DFT results

Crystal  Symmetry  Functional  Crystal density [g/cc]  Energy relative to competing phases [meV/atom]  Cohesive energy per atom [eV atom⁻¹]
Zn4As2Br3  Pa-3  DFT-r2SCAN  5.05  12  2.36